[DFT (r2SCAN)] Ru2Ca3Ge4 (#12): reflectance at a wavelength of 450 nm = 47 %, reflectance at a wavelength of 550 nm = 43 %, reflectance at a wavelength of 633 nm = 45 %, reflectance at a wavelength of 650 nm = 46 %
[DFT (r2SCAN)] GaIn3Pt2Ca2 (#8): unscreened Drude plasma energy = 4.77 eV, lowest of the three principal unscreened plasma energies = 3.93 eV, lowest-energy plasmon = 12.47 eV, quasi-static Q_LSPR (−ε_1/ε_2) at 633 nm = 0.17, solar-weighted absorptance of an optically thick sample = 41 %, daylight transmittance of a 10 nm film = 29 %
[DFT (r2SCAN)] Mo4V (#166): average Bader volume of V = 10.7 Å³, average Bader volume of Mo = 16.2 Å³
[DFT (r2SCAN)] ZnCdO2 (#33): shear modulus G = 26.9 GPa, tensile modulus = 75.4 GPa, Poisson's ratio σ = 0.40, density = 6.29 g/cc, K = 127 GPa, universal anisotropy = 0.05
[DFT (r2SCAN)] RuV12Si3 (#47): K_0 = 215 GPa
[DFT (r2SCAN)] RuRh2CaO6 (#146): saturation magnetization = 0.21 T
[r2SCAN+U+rVV10] Tl2MoCl6 (I4/mmm): average Bader volume of Tl = 29.6 Å³, average Bader volume of Mo = 12.1 Å³, average Bader volume of Cl = 27.2 Å³
[DFT (r2SCAN)] PdNi15Ti4 (#123): (ρλ)_max (worst transport axis) = 63.5 ×10⁻¹⁶ Ω m², spin polarisation of the current = 17 %